Calculated properties

We ran TM on PtSeS [P2/m] (remark: doubtful: it includes the strain energy of another functional's geometry) and found that its energy of mixing from PtS2 and PtSe2 in the R-3m structure is 3.813 meV/atom.